Computed values

amorphous indium gallium zinc oxide with an atomic ratio of In:Ga:Zn = 1:1:2, O atom (bonded to 3 In and 1 Zn at 1.91 to 2.30 Å), quenched sample no. 7, free of defects by HSE06 on r²SCAN geometries (remark: such values missed their lab check; a learned potential made the glass) -> ¹⁷O quadrupole coupling C_Q (eQV_zz/h) -2.53 MHz
wurtzite aluminum nitride, substitutional scandium impurity at the aluminum site paired with a native nitrogen interstitial (Sc_{Al}–N_{i}), most stable configuration of each charge state by DD-r²SCAN (remark: not checked against measurements) -> P_min (q = +1, EF at VBM), lowest principal value of the elastic dipole tensor Pij (P > 0 for expansion) 20.6 eV, P2 (principal elastic dipole components ordered P1 ≤ P2 ≤ P3, positive = expansive), q = +1, EF = E_VBM 20.7 eV, P1 in the +1 charge state for EF = Ev (elastic dipole principal values ordered P1 ≥ P2 ≥ P3, positive for dilatation of the crystal) 31.9 eV
amorphous In-Ga oxide (In:Ga = 2:1), O atom (bonded to 2 In and 2 Ga; 3.57 Å from the defect) at an O vacancy holding one H (charge +1; as H on metal; the missing O was bonded to 2 In and 2 Ga; nearest metals Ga at 2.0 Å, In at 2.0 Å, In at 2.2 Å, Ga at 2.5 Å and Ga at 3.7 Å) by DFT-r2SCAN (remark: such values missed their lab check; a learned potential made the glass; the sign means little, as η is near 1) -> ¹⁷O quadrupole coupling C_Q (eQV_zz/h) 3.86 MHz, asymmetry parameter of the nuclear quadrupole interaction 0.92
reaction AlH3(N(CH3)3)* → AlH3* + N(CH3)3* on Al-terminated Al3Ti(110) precovered with 17.1 Al per nm², cell cross-section 1.4 nm^2 by rev-vdW-DF2 -> Al–N distance in the transition state, breaking bond 3.33 Å, ν_imag of the transition state (magnitude, slab frozen) 23 cm-1, net Bader charge of the adsorbate at the transition state -1.03 e, ΔZPE‡ (forward) -0.09 eV
cubic nickel (Ni) (Fm-3m), [111] tensile deformation with full transverse and shear relaxation by DFT-PBEsol (remark: past the first instability in PBEsol) -> smallest Christoffel matrix eigenvalue ρv² over all directions at 15% tensile strain -3.4 GPa, smallest Christoffel matrix eigenvalue ρv² over all directions at 17.5% tensile strain -10.7 GPa, smallest Christoffel matrix eigenvalue ρv² over all directions at 20% tensile strain -16.4 GPa
amorphous In-Zn oxide (In:Zn = 1:5), Zn atom (bonded to 3 O; to 4 O without the defect; 2.24 Å from the defect) at an O vacancy (charge +2; the missing O was bonded to 4 Zn; nearest metals Zn at 2.2 Å, Zn at 2.2 Å, Zn at 2.3 Å, Zn at 2.6 Å and In at 2.9 Å) by HSE06 on r²SCAN geometries (remark: such values missed their lab check; a learned potential made the glass) -> ⁶⁷Zn C_Q 45.8 MHz
a-SiO2 surface with an areal OH density of 4.1 × 10¹⁴ cm⁻², reaction (O)2Si(SiCl3)Cl* + H2O → (O)2Si(SiCl3)(OH)* + HCl (co-reactant's ligand exchange; following O-H* + Si2Cl6 → O-Si(SiCl3)Cl2* + HCl and then O-H* + O-Si(SiCl3)Cl2* → (O)2Si(SiCl3)Cl* + HCl; the grafted Si is bonded to two O of the surface; SiCl3 = trichlorosilyl), slab area 1.45 nm² per cell by r²SCAN+rVV10 (remark: one patch of a glass that a learned potential made; so low a frequency is only rough) -> imaginary wavenumber of the transition state (lower limit) 79 cm-1
cubic hafnium nitride (HfN) (Fm-3m), lanthanum diffusion via vacancies, at a Hf lattice site with a paired Hf vacancy, rich limits bounded by the pure elements or by spontaneously forming vacancies, no competing compounds included by optB86b-vdW on r²SCAN geometries (remark: the same calculation in r2SCAN missed its lab check; diffusion in real samples may be far faster) -> activation energy of diffusion with equilibrium vacancies, Hf-rich 6.13 eV, activation energy of diffusion with equilibrium vacancies, N-rich 4.47 eV
single interstitial Mn atom in a-Si2N2O, cell average, taking the minimum-energy configuration from each cell by r²SCAN+rVV10 on r²SCAN geometries (remark: not checked against measurements; a learned potential made the glass; the guest binds to a flaw of the glass in some cells) -> transition level ε(+1/+2) measured from the VBM 1.26 eV, transition level ε(0/+1) measured from the VBM 1.34 eV
amorphous In-Zn oxide (In:Zn = 1:3), O atom (bonded to 3 In and 1 Zn at 1.88 to 2.36 Å), defect-free, quenched sample 6 by DFT-r2SCAN (remark: such values missed their lab check; a learned potential made the glass) -> ¹⁷O quadrupole coupling C_Q (eQV_zz/h) 3.03 MHz, asymmetry parameter of the nuclear quadrupole interaction 0.78
hydrogenated a-SiC containing 42 atom % H (Si40C44H60 supercell), reaction Si-C + H2S → Si-SH + H-C of one molecule with one Si-C bond, at one 1.89 Å Si–C bond chosen for a low-energy product, with the attacked Si bonded to 4 C and the leaving C bonded to 1 H and 3 Si at 84°, 113° and 116° to the bond by r²SCAN+rVV10 (remark: this method missed its lab check on reaction energies; the glass is a bond-switching model) -> free energy change of the reaction at 25 °C with every gaseous species at 1 bar -0.46 eV, free energy change of the reaction at 400 °C with every gaseous species at 1 bar 0.16 eV, free energy change of the reaction at 900 °C with every gaseous species at 1 bar 0.96 eV
bare GaN(10-10) surface, ordered monolayer of the carboxylic acid C12H25NO2 (R-COOH → RCOO* + H*, R = 11-aminoundecyl, H* on a surface anion), grafting density 4.06 molecules/nm², 2 per simulation cell by rev-vdW-DF2 (remark: this kind of calculation missed its lab check; such tilts were far too large) -> mean tilt angle θ of the tails relative to the surface normal 45.5 deg
CoH(PF3)4 adsorbed on the mixed cobalt/silicon-terminated (100) face of CoSi already carrying 20.5 cobalt adatoms per square nanometer, cell cross-section 1.56 nm^2 by rev-vdW-DF2 (remark: this method missed its lab check on clean surfaces; it may split as it lands; it binds differently on the clean surface) -> ΔE_ads relative to the clean surface (positive = weaker adsorption) -0.08 eV
BH2 adsorbed on the Rh(111) surface precovered with 11.9 × 10^14 F atoms/cm², cell cross-section 1.01 nm^2 by r²SCAN+rVV10//rev-vdW-DF2 (remark: the same calculation in rev-vdW-DF2 missed its lab check on clean surfaces; the slab's lower magnetic state isn't used) -> E_f (vs. BH3(g), H2(g)) -1.25 eV, ΔE_ads relative to the clean surface (positive = weaker adsorption) 1.28 eV
dissociation of adsorbed Ir(CH2CHCH2)3 into adsorbed Ir(CH2CHCH2)2(CH2CHCH) and H on NH-precovered Ir(211) (7.7 NH per nm²), cell cross-section 1.82 nm^2 by rev-vdW-DF2 (remark: this method missed its lab check on clean surfaces' barriers; the layer rearranges into a higher form than its reference, and a lower one may exist) -> Ea from the adsorbed reactant 0.24 eV, Ea,app (from the gas-phase reactant) -1.62 eV, change in apparent activation energy relative to the clean surface, both measured from the gas phase 3.73 eV
amorphous Ga-Zn oxide (Ga:Zn = 2:1), 96 O atoms, defect-free, quenched sample 6 by DFT-r2SCAN (remark: not checked against measurements; a learned potential made the glass) -> standard deviation of the initial-state O 1s core-level shift across atoms 0.35 eV, minimum minus mean O 1s binding energy in the initial-state approximation -0.95 eV, maximum ΔEB(O 1s) (initial-state, relative to the atoms' mean) 0.83 eV